compound  symmetry  functional  wavelength of the reflectance dip [nm]  reflectance at the dip [%]
Ag₃MgBa₂As₄  P4̄m2, No. 115  DFT (r2SCAN)  730  26